Calculated properties

Cs2ZrO3 (Cmcm), (100) surface by r²SCAN+rVV10 -> surface energy 0.5 J/m²
Y$_{16}$NiRu$_{15}$O$_{48}$ (P$\bar{1}$, No. 2) by r2SCAN -> shear modulus 68 GPa, Young's modulus 184 GPa